formula	case	functional	remark	shortest axis of the pseudocubic unit cell [Å]	middle pseudocubic lattice parameter [Å]	longest edge of the pseudocubic cell [Å]
scandium-doped HfO2 in the polar Pca2_1 phase, Sc on 6.25% of cation sites with compensating V_O on 1.56% of O sites	+1% biaxial strain relative to the polar phase's (001) plane, lowest-energy orientation for this phase, one Hf30Sc2O63 SQS cell	r2SCAN+rVV10	not checked against measurements	4.995	5.069	5.276
erbium-doped Hf0.5Zr0.5O2 in the polar Pca2_1 phase, Er on 6.25% of cation sites with compensating V_O on 1.56% of O sites	-2% biaxial strain relative to the polar phase's (111) plane, lowest-energy orientation for this phase, one Hf15Zr15Er2O63 SQS cell	DFT-LDA	not checked against measurements	4.987	5.014	5.156
t-phase HfO2 (space group P42/nmc) with 6.25 cation% Sr and 6.25 cation% Mo	zero external stress, random alloy modelled by one Hf28Sr2Mo2O64 SQS	hybrid DFT (HSE06)	not checked against measurements; the tetragonal cell is distorted, and is tetragonal only on average	5.106	5.138	5.191
tetragonal (P42/nmc) Hf0.5Zr0.5O2 with C on 1.56% of the anion sites and compensating vacancies on 1.56% of the O sites	stress-free, one quasi-random Hf16Zr16CO62 cell	hybrid DFT (HSE06)	not checked against measurements; the tetragonal cell is distorted, and is tetragonal only on average	5.084	5.084	5.176
N-doped antipolar Pbca ZrO2 (3.12% of anion sites) with charge-compensating vacancies on 1.56% of the O sites	lattice-matched to the (001) plane of the polar phase at -2% biaxial strain, in its own lowest-energy orientation, Zr32O61N2 supercell	DFT (r2SCAN)	not checked against measurements	4.973	5.176	5.281
antipolar orthorhombic (Pbca) Hf0.5Zr0.5O2 with Ti on 12.5% of the cation sites	clamped to the polar phase's (111) plane at -2% biaxial strain, in its own lowest orientation, one quasi-random Hf14Zr14Ti4O64 cell	r2SCAN+rVV10	not checked against measurements	4.940	4.999	5.176
t-phase HfO2 (space group P42/nmc) with 12.5 cation% Sc and 6.25 cation% W	zero external stress, random alloy modelled by one Hf26Sc4W2O64 SQS	DFT-LDA	not checked against measurements; the tetragonal cell is distorted, and is tetragonal only on average	5.002	5.026	5.100
lanthanum-doped ZrO2 in the polar Pca2_1 phase, La on 6.25% of cation sites with compensating V_O on 1.56% of O sites	+2% biaxial strain relative to the polar phase's (001) plane, lowest-energy orientation for this phase, one Zr30La2O63 SQS cell	DFT-LDA	not checked against measurements	4.977	5.142	5.344
polar orthorhombic (Pca21) HfO2 with Sn on 6.25% of the cation sites	clamped to the polar phase's (111) plane at +2% biaxial strain, in its own lowest orientation, one quasi-random Hf30Sn2O64 cell	DFT (r2SCAN)	not checked against measurements	5.064	5.091	5.320
monoclinic P21/c Hf0.75Zr0.25O2 with 12.5% cation-site Gd doping and 3.12% of O sites vacant for charge compensation	zero external stress, random alloy modelled by one Hf21Zr7Gd4O62 SQS	DFT (PBEsol)	not checked against measurements	5.159	5.211	5.313
scandium and hydrogen co-doped monoclinic Hf0.5Zr0.5O2 (P21/c) with cation-site and anion-site dopant fractions of 6.25% and 3.12% respectively	zero external stress, random alloy modelled by one Hf15Zr15Sc2O62H2 SQS	hybrid DFT (HSE06)	not checked against measurements	5.140	5.174	5.306
antipolar Pbca phase of Hf0.5Zr0.5O2 with Na substituted on 6.25% of the cation sites and 4.69% of the O sites vacant for charge compensation	zero external stress, random alloy modelled by one Hf15Zr15Na2O61 SQS	DFT (r2SCAN)	not checked against measurements	5.025	5.128	5.241